Simulation summary

- molybdenite (moly disulfide) (space group P63/mmc), (H_i + H_i) complex, 2H polytype, at the measured lattice, charge 0, atom: Mo with 6 S at 2.38 to 2.41 Å, 4.7 Å from the defect: HSE06 ΔSCF on r2SCAN geometries (remark: such values missed their lab check, which had only other elements) E_B(Mo 3d) − E_B(Mo 3d, perfect crystal) -0.03 eV